Au on Si's site next to interstitial O in diamond cubic Si (space group Fd-3m) (charge +1, Cs symmetry) was studied in RPBE at r²SCAN's lattice, where its average O–Si bond length (2 bonds of the defect O, 64-site supercell, single k-point) equals 1.648 angstrom. Within PBEsol at r²SCAN's lattice, O on N's site next to a vacancy of Si in β-Si3N4 (space group P63/m) (charge -3, Cs symmetry) (remark: further local modes may be missing) is found to have an average O–Si bond length over 2 bonds to the defect O of 1.631 angstrom. Within HSE06 at r²SCAN's lattice, a complex of Al replacing Si and O replacing C in 4H-carborundum (4H, q = -1, C1 defect symmetry) (remark: the structure may be metastable in r2SCAN) is found to have an average O–Si bond length over 2 bonds to the defect O of 1.728 angstrom.